Computed values

r²SCAN run on Cu (space group Fm-3m, No. 225), substitutional W-S pair (both on Cu sites), supercell of 108 sites, pair distance 4.55 Å, ideal sites 4.37 Å apart, 2 shared host neighbours finished: relaxation volume difference ΔΩ_rel (pair minus sum of isolated defects) = 0.0 Å3, max. displacement of a matrix atom = 0.06 Å, QTAIM atomic charge q(W) = 0.56 e, closest W-Cu contact = 2.56 Å, W off-site displacement = 0.02 Å, QTAIM atomic charge q(S) = -0.75 e
r²SCAN run on Al (space group Fm-3m, No. 225), F_Al–N_i pair (with F off-center), 108-site supercell, pair separation 2.69 Å, 1 common host neighbor, F coordinated by 3 Al and N by 4 Al finished: relaxation volume difference ΔΩ_rel (pair minus sum of isolated defects) = 0.0 Å3, max. displacement of a matrix atom = 0.25 Å, QTAIM atomic charge q(F) = -1.03 e, closest F-Al contact = 1.91 Å, F off-site displacement = 1.55 Å, QTAIM atomic charge q(N) = -2.46 e